DFT results

transition-state theory on optB88-vdW//r2SCAN+rVV10 gives (1-ethyl-1,4-cyclohexadiene)(ethylbenzene)ruthenium adsorbed on methylated amorphous SiO2 (a model of SiOCH), with 2.8 Si-CH3 and 1.4 OH per nm² (1.45 nm² cell, gas at 10 Pa) (remark: not checked against measurements; one patch of a glass that a learned potential made; the slab may have a lower form) a common logarithm of the fraction of sites occupied by the intact molecule at equilibrium at 250 °C, disregarding reactions of -4.6.
transition-state theory on r2SCAN+rVV10 predicts that HfCl4 adsorbed on a full inhibitor layer of aniline (bound by aniline → C6H6N* + ½ H2; 1.9 per nm²) on Ru(0001) (clean surface) (1.57 nm² supercell, gas pressure 10 Pa) (remark: not checked against measurements; with estimated vibrations) has a common logarithm of the fraction of sites occupied by the intact molecule at equilibrium at 250 °C, disregarding reactions of 0.0.
transition-state theory on optB88-vdW//r2SCAN+rVV10 predicts that tetrakis(dimethylamido)titanium adsorbed on a full inhibitor layer of acetic acid (bound by AcOH + NH2* → C2H3O2* + NH3; 4.3 per nm²), less one molecule per cell, on amorphous Si3N4 with 4.3 NH2 and 4.3 NH per nm² (1.16 nm² cell, gas at 10 Pa) (remark: not checked against measurements; one patch of a glass that a learned potential made; the slab has a lower form; with estimated vibrations) has a common logarithm of the fraction of sites occupied by the intact molecule at equilibrium at 250 °C, disregarding reactions of -5.3.
transition-state theory on optB88-vdW//r2SCAN+rVV10 predicts that tetrakis(dimethylamido)hafnium adsorbed on a full inhibitor layer of hexanethiol (bound by HexSH → C6H13S* + ½ H2; 6.1 per nm²), less one molecule per cell, on W(110) (clean surface) (1.48 nm² supercell, gas pressure 10 Pa) (remark: not checked against measurements; the reference layer relaxed to a lower form; with estimated vibrations) has a common logarithm of the fraction of sites occupied by the intact molecule at equilibrium at 250 °C, disregarding reactions of -6.2.